DFT results

| Crystal | Space group | Functional | Remark | Result |
|---|---|---|---|---|
| CdAg2GeSeSTe2 | Cm | DFT (PBEsol) | - | compression modulus 50 GPa |
| AlInScMg | Pmmm | HSE12s | - | computed band gap Eg 0.00 eV |
| Ni7Ge | Fm-3m | HSE06 hybrid DFT | doubtful | formation energy -0.22 eV/atom |
| ZrY2N3 | C2/m | BEEF-vdW | - | density of states within about 0.4 eV of the Fermi energy 0.197 states/eV per atom |